First-principles data

According to DFT (PBE), TiTaNbC3 (space group P3m1) has a DOS near EF (about ±0.4 eV) of 0.313 states/eV per atom.
According to BLYP, Mo2P2O (space group R-3m) has a DOS near EF (about ±0.4 eV) of 0.720 states/eV per atom and a maximum phonon frequency at Γ (simulation cell) of 487.0 1/cm.
According to DFT (PBE), Ag2InSn (space group P2/m) (3 + 3 superlattice) has a DOS near EF (about ±0.4 eV) of 0.314 states/eV per atom.
At the DFT (r2SCAN) level, bismuth antimonide (space group P2/m) (3 + 3 superlattice) (remark: doubtful: differences from other cells or methods may come from unequal k-meshes, smearings or other settings) shows a DOS near EF (about ±0.4 eV) of 0.157 states/eV per atom.
According to LDA (VWN), cubic perovskite barium lead oxide (remark: doubtful) has a DOS near EF (about ±0.4 eV) of 0.142 states/eV per atom.
At the DFT (PBEsol) level, Ti4GaSn (space group P-6m2) (1 + 1 superlattice) shows a DOS near EF (about ±0.4 eV) of 0.929 states/eV per atom.
At the revPBE+D3(BJ) level, SrGaSi (space group Pmna) (2 + 2 superlattice) shows a DOS near EF (about ±0.4 eV) of 0.438 states/eV per atom.
According to DFT (PBEsol), TiSeTe (space group P3m1) has a DOS near EF (about ±0.4 eV) of 0.443 states/eV per atom.